Computed values

1. Ga2IrLi (Fm-3m): r²SCAN imaginary dielectric function ε_2 (interband only) at 3 eV 10, imaginary dielectric function ε_2 (interband only) at 5 eV 5.9
2. AlNb8 (Fmmm): r²SCAN K_0 170 GPa
3. KNpV2O8 (C2/m): r²SCAN density of states effective mass for electrons 2.2 m0, CB effective density of states at 300 K 8.1e+19 cm⁻³, energy separation to the next conduction band of the same spin 0.23 eV, energy separation to the opposite-spin conduction band minimum 0.68 eV, hole effective mass m_p* 30 m0, hole density-of-states effective mass 13 m0
4. Zr3BrCl7 (P3m1): r²SCAN+rVV10 average Zr Bader charge 1.81 e, average Br Bader charge -0.62 e, average Cl Bader charge -0.69 e
5. Nb2TiBi2PbSrO12 (I4mm): r²SCAN n(Pb 6s) per atom summed over filled states 1.9, mean energy of the filled lead 6s states measured from the valence band edge -5.41 eV, n(Pb 6p) per atom summed over filled states 0.8, mean energy of the filled lead 6p states measured from the valence band edge -3.37 eV, n(Bi 6s) per atom summed over filled states 1.8, mean energy of the filled bismuth 6s states measured from the valence band edge -9.31 eV
6. germanous oxide (GeO) (Imm2): r²SCAN+rVV10 shifted to the HSE06 gap refractive index n_a at 589 nm 2.33, n (E ∥ b, λ = 589 nm) 1.99, refractive index n in the crystallographic c direction at λ = 589 nm 2.01; vs observed: GeO (amorphous): refractive index = 1.78
7. VFe2KCl8 (P-1): r²SCAN+U+rVV10 shifted to the HSE06 gap refractive index in the long-wavelength limit 1.84, ε_∞ 3.37, refractive index at a wavelength of 589 nm 1.88, Δn (long-wavelength limit) 0.064, 589 nm birefringence 0.102, threshold energy for direct absorption of 1 per micrometer 1.93 eV
8. Mo2SmTlO8 (Pbcn): r²SCAN atomic volume 16.4 Å³ per atom
9. CsNiS (C2/m): r²SCAN+rVV10 imaginary dielectric function ε_2 (interband only) at 3 eV 4.1, imaginary dielectric function ε_2 (interband only) at 5 eV 2.7
10. Ba3CdSb2O9 (P-3m1): r²SCAN hole eff. mass (ab plane) 1.9 m0, c-axis hole effective mass 4.6 m0
11. KSbSeS (C2): r²SCAN+rVV10 mean energy of the filled selenium 4p states measured from the valence band edge -1.97 eV, n(S 3p) per atom summed over filled states 4.8, mean energy of the filled sulfur 3p states measured from the valence band edge -2.17 eV
12. VTaB4 (Immm): r²SCAN n(Ta 5d) per atom summed over filled states 3.9, occupied Ta 5d band center relative to the Fermi level -5.17 eV, n(V 3d) per atom summed over filled states 3.9, occupied V 3d band center relative to the Fermi level -3.00 eV, n(B 2p) per atom summed over filled states 2.6, occupied B 2p band center relative to the Fermi level -6.42 eV
13. UCsPo2 (P63/mmc): r²SCAN+rVV10 average Cs Bader charge 0.74 e, average U Bader charge 1.64 e, average Po Bader charge -1.19 e
14. TiTl3F6 (Immm): r²SCAN+U distance between the nearest titanium and fluorine atoms 1.97 angstrom, distance between the nearest thallium and fluorine atoms 2.66 angstrom
15. Pt12Ni6Fe (R-3): r²SCAN magnitude of the spin contribution to the iron magnetic moment in the presence of SOC 3.41 μ_B, magnitude of the spin contribution to the nickel magnetic moment in the presence of SOC 0.97 μ_B, magnitude of the spin contribution to the platinum magnetic moment in the presence of SOC 0.28 μ_B, total spin moment (SOC included) 11.93 μB per formula unit
16. Au2Ca (Imma): r²SCAN DOS(E_F) (with SOC) 0.31 per eV per atom
17. PdCuRbS5 (P21/m): r²SCAN energy above the ground-state hull 0.0 meV/atom, cohesive energy 3.48 eV per atom, D_calc 3.88 g/cm^3
18. Nb6O13 (C2/m): r²SCAN E_f -2.80 eV per atom
19. GaZn2Au2 (Pmmn): r²SCAN electric field gradient (EFG) V_zz at gallium nuclei 1.88 ×10²¹ V/m², asymmetry parameter η of the Ga EFG tensor 0.89, absolute value of eQV_zz/h at the gallium nucleus 7.79 MHz, maximum gallium nuclear quadrupole resonance (NQR) frequency 4.38 MHz
20. Zr7Cu4S16 (R3m): r²SCAN shifted to the HSE06 gap refractive index at 589 nm (E ⊥ c) 3.63, refractive index n in the crystallographic c direction at λ = 589 nm 3.54
21. MgB2S4O16 (C2/c): r²SCAN electron effective mass 0.64 m0
22. MoHfP (P-62m): r²SCAN n(Hf 5d) per atom summed over filled states 3.1, occupied Hf 5d band center relative to the Fermi level -2.87 eV, n(Mo 4d) per atom summed over filled states 5.5, occupied Mo 4d band center relative to the Fermi level -2.26 eV, n(P 3p) per atom summed over filled states 3.5, occupied P 3p band center relative to the Fermi level -4.76 eV
23. Bi4SeS2 (R-3m): r²SCAN+rVV10 average Bader volume per Bi atom 29.2 Å³, average Bader volume per Se atom 29.9 Å³, average Bader volume per S atom 28.6 Å³
24. MnP4O11 (P-1): r²SCAN+U electron effective mass 0.55 m0